We ran r²SCAN+rVV10 on a surface Ru atom (bonded to 9 Ru, and to Cl of the adsorbate; 1.2 Å below the adsorbate-free surface's top heavy atom) beside intact adsorbed AlCl3 on Ru(0001), with a quarter layer of O in hcp hollows (2×2) (coverage 0.99 per nm²) and found that its shortest bond length Ru-Ru is 2.58 Å, its longest bond length Ru-Ru is 2.73 Å and its bond length Ru-Cl (to the adsorbate) is 2.49 Å.